When Hg3S2Te in C2, no. 5 (P1-ordered, unlike-pair fraction 13%) is calculated with LDA, the total energy with respect to the C2 configuration with 27% unlike-atom pairs is -4.718 meV/atom.